Simulation summary

## CuBS₂ (#122)
vdW-DF results
volume per atom: 15.3 Å^3/atom

## YGa3N4 (Pmm2)
GGA-PBEsol results
remark: doubtful: two programs disagree under PBEsol
average ε_∞: 6.763
polarization-averaged long-wavelength refractive index: 2.601

## LaTaO4 (I41/amd), on the lattice of LaVO4
r²SCAN results
theoretical smallest direct gap: 5.511 eV

## Pd₆Cu₂AuZn₃ (#65)
GGA-PBEsol results
volume per atom: 13.9 Å^3/atom

## ZnTeO₄ (#13), biaxial ε_∥ = +1.2%, (010) plane
HSE results
unit-cell parameter a: 4.778 Å
lattice constant b: 5.614 Å
c: 5.097 Å
mass per unit volume: 6.263 g/cm³
average nearest-neighbor distance ⟨d_NN⟩: 1.917 Å
minimum first-shell distance around O: 1.847 Å

## Cs₂Sb₂STe₂Se (#1)
r²SCAN+SOC results
ΔH_f: -0.73 eV/atom

## AlGa3Te4 (Pm-3m)
HISS results
remark: doubtful
enthalpy of mixing ΔH_mix from the Fm3̄m end members GaTe and AlTe: -13.19 meV per atom

## MgZrN₂ (#141), biaxial ε_∥ = -2%, (001) plane
r²SCAN results
theoretical smallest direct gap: 1.049 eV